At the r2SCAN level, CuNiCo2N (P4/mmm, no. 123) shows a Co 3d orbital occupancy per atom of 7.7, an occupied Co 3d band centre relative to E_F of -2.68 eV, a Ni 3d orbital occupancy per atom of 8.8, an occupied Ni 3d band centre relative to E_F of -2.17 eV, a Cu 3d orbital occupancy per atom of 9.8 and an occupied Cu 3d band centre relative to E_F of -2.69 eV. According to r2SCAN, ZnFe3Ti2 (P63/mmc, no. 194) has a real part ε_1 of the complex permittivity for 633 nm light of -0.91 and an Im(ε) at 633 nm of 26. At the r2SCAN level, BiAuPd4 (C2/m, no. 12) shows a ρ × λ (worst axis) of 18.6 ×10⁻¹⁶ Ω m². At the r2SCAN level, Au6PtMn (C2/m, no. 12) shows a ρ × λ (worst axis) of 12.9 ×10⁻¹⁶ Ω m² and a current spin polarization of 29 %. At the r2SCAN level, RuV3Ti2 (P63/mmc, no. 194) shows a real part ε_1 of the complex permittivity for 633 nm light of -4.7 and an Im(ε) at 633 nm of 26. According to r2SCAN+U shifted to the HSE06 gap, Mn2Li3O5 (P-1, no. 2) has a refractive index n at 34° from [010] (λ = 589 nm) of 2.13, an index of refraction at 589 nm along a principal axis tilted 5° from a of 2.28 and a principal index of refraction at λ = 589 nm with vibration direction 49° from c of 2.35. According to r2SCAN+SOC, Bi2CdCaCs2 (P-4m2, no. 115) has a r2SCAN E_g w/ SOC of 0.19 eV. At the r2SCAN level, RuNa3O4 (C2/m, no. 12) shows an incompressibility of 75 GPa. At the r2SCAN level, GaY6Se2S3 (C2/m, no. 12) shows an average Bader volume of Y of 15.9 Å^3, an average Bader volume of Ga of 33.0 Å^3, an average Bader volume of Se of 31.2 Å^3 and an average Bader volume of S of 28.2 Å^3. According to r2SCAN+U, Ru2CoRbO8 (C2/m, no. 12) has a calculated energy gap for the semiconducting spin direction of 1.87 eV. According to r2SCAN+U+rVV10, ordered MnI1.5Br1.5 (Pm, no. 6) has a calculated VBM–CBM gap of 0.0 eV. According to r2SCAN, TlNaCs2Br6 (Fm-3m, no. 225) has a r2SCAN gap without SOC of 1.30 eV. According to r2SCAN, Co3Ni7 (Amm2) has a formation energy per atom of 0.0 eV/atom. According to r2SCAN+U, Ba2Ce(CO3)3F (P21/m) has an incompressibility of 72 GPa. At the r2SCAN level, Tl2BaSnSe4 (I-42m) shows a r2SCAN gap without SOC of 1.12 eV. At the r2SCAN level, ZnSn(SO4)2 (R-3) shows a V_zz at the S nucleus of -0.071 ×10²¹ V/m², an asymmetry parameter of the electric field gradient at S of 0.00, a magnitude of C_Q(S) of 0.119 MHz and a highest NQR transition frequency for S of 0.060 MHz. According to r2SCAN, Fe3Co5 (Fmmm) has a L* (CIELAB colour) of 78, a CIELAB red-green coordinate a* of 0.00, a b* of -1 and a CIE 1976 a,b chroma of 1. At the r2SCAN level, VPrGe3 (P63/mmc, no. 194) shows a highest spin magnetic moment μ_spin in any atom-centred sphere with 4f moments left out of 1.56 μB, an average spin splitting in the highest 1 eV of occupied states of 0.041 eV, an average spin splitting in the lowest 1 eV of unoccupied states of 0.055 eV, a highest degree of spin polarisation of an electric current of 0.0 % and a total energy of the lowest non-AM ordering minus that of the lowest AM ordering of 48 meV per magnetic atom. At the r2SCAN level, Al8IrZr2 (P4/mmm, no. 123) shows a Zr 4d orbital occupancy per atom of 3.5, an occupied Zr 4d band centre relative to E_F of -2.71 eV, an Ir 5d orbital occupancy per atom of 8.3, an occupied Ir 5d band centre relative to E_F of -4.07 eV, an Al 3p orbital occupancy per atom of 2.1 and an occupied Al 3p band centre relative to E_F of -4.03 eV. At the r2SCAN level, Al4La10Ge11 (C2/m, no. 12) shows a mean Bader charge on lanthanum atoms of 1.34 e, a mean Bader charge on aluminum atoms of 0.40 e and a mean Bader charge on germanium atoms of -1.36 e. At the r2SCAN level, Ni6CaB4 (P-3m1, no. 164) shows a wavelength of the dip in reflectivity of 440 nm and a reflectivity at the dip wavelength of 40 %. At the r2SCAN level, Zn3PtBa (Imma, no. 74) shows a formation energy per atom of -0.5 eV/atom. At the r2SCAN level, Nb2ScBa3O9 (P-3m1, no. 164) shows a plasma energy ħω_p of 2.77 eV, a root mean square (RMS) electron velocity on the Fermi surface of 4.19 ×10⁵ m/s, a product of electrical resistivity ρ and carrier mean free path λ of 27.0 ×10⁻¹⁶ Ω m², a minimum plasma energy ħω_p of 2.68 eV, a largest principal plasma frequency of 2.81 eV and a figure of merit ρλ along the optimal transport axis of 26.6 ×10⁻¹⁶ Ω m². According to HSE06, MgLi2GeSe4 (Pmn21, no. 31) has a calculated direct gap E_g^dir of 2.83 eV and a calculated E_gap with SO coupling of 2.76 eV.